DFT results

When the Au2Al3(12-32) surface (P-3m1) is calculated with r²SCAN+rVV10, the surface energy is 1.15 J/m². We ran r2SCAN on the (10-10) surface of Zn3Ti4N7 (R3) and found that its surface energy is 1.49 J/m². When the (104) surface of DyPaNi2B8 (Pmc21) (no spin) is calculated with r2SCAN, the surface energy is 2.03 J/m². When the (201) surface of TeSe2 (C2) is calculated with r²SCAN+rVV10, the surface energy is 0.28 J/m². When the PbW2Re2O12(010) surface (Fmmm) is calculated with r2SCAN, the surface energy is 0.91 J/m². We ran r2SCAN on the PtSnO4(100) surface (P-42_1m) and found that its surface energy is 1.76 J/m². We ran r2SCAN on the La3Ag(001) surface (P4/mmm) and found that its surface energy is 0.67 J/m². We ran PBEsol on the (110) surface of Sc3GaO (Pm-3m) and found that its surface energy is 1.63 J/m². When the TlHg2Cl5(10-1) surface (P2_1/m) is calculated with r²SCAN+rVV10, the surface energy is 0.25 J/m². We ran r2SCAN on the HfTaZnGa4Si(011) surface (Pmm2) and found that its surface energy is 1.60 J/m². We ran r2SCAN on the Ag2PtO3(100) surface (C2/m) and found that its surface energy is 0.65 J/m². We ran r2SCAN on the PtGeS(010) surface (Pca2_1) and found that its surface energy is 0.76 J/m². We ran r²SCAN+rVV10 on the (10-11) surface of WTe3O9 (P31c) and found that its surface energy is 0.77 J/m². When the (210) facet of (As2)(As4S4) (P-4m2) is calculated with r²SCAN+rVV10, the surface energy is 0.09 J/m². We ran r2SCAN on the CsTlP2S6(112) surface (Imm2) and found that its surface energy is 0.11 J/m². We ran r²SCAN+rVV10 on the (111) surface of Cu3TaTe4 (P-43m) (remark: may be polar) and found that its surface energy is 0.76 J/m². We ran r2SCAN on the LiPd3H4(110) surface (Cccm) and found that its surface energy is 0.85 J/m². When the LiMg6CoTa4O18(10-13) surface (P3) (no spin) is calculated with r²SCAN+rVV10 (remark: perhaps lowered by a distortion), the surface energy is 1.84 J/m². We ran r²SCAN+rVV10 on the ordered ZnIn3.75Ga0.25ON4(110) surface (P1) and found that its surface energy is 1.48 J/m². We ran r2SCAN on the GdYH2O2(201) surface (P4/nmm) and found that its surface energy is 0.78 J/m². When the WRuB6(103) surface (Imm2) is calculated with r2SCAN, the surface energy is 3.28 J/m². We ran r2SCAN on the PbGe3O8(100) surface (Cmmm) and found that its surface energy is 0.89 J/m². We ran r²SCAN+rVV10 on the ordered PtSn0.25Ge0.75Te(10-11) surface (R3) (remark: may be polar) and found that its surface energy is 1.07 J/m². When the Te7S(0001) surface (P3_221) is calculated with r²SCAN+rVV10, the surface energy is 0.45 J/m². We ran PBEsol on the ThNi2Si2(103) surface (I4/mmm) (no spin) and found that its surface energy is 1.68 J/m². We ran r²SCAN+rVV10 on the TiNb2(01-13) surface (P-3m1) and found that its surface energy is 2.48 J/m². When the (010) surface of Pt3Cu2In3 (Cmcm) is calculated with r2SCAN, the surface energy is 1.12 J/m². When the SiTe2O8(10-1) surface (P2) is calculated with r2SCAN (remark: perhaps lowered by a distortion), the surface energy is 1.54 J/m². When the InGe2P(100) surface (Cm) is calculated with r²SCAN+rVV10 (remark: may be polar), the surface energy is 0.84 J/m². We ran r2SCAN on the YTcB2(011) surface (Pnma) and found that its surface energy is 2.31 J/m². We ran PBEsol on the Mg3Pd6Sn(115) surface (P4/mmm) and found that its surface energy is 1.31 J/m². When the Ni8Pt(103) surface (Immm) is calculated with r2SCAN, the surface energy is 1.92 J/m².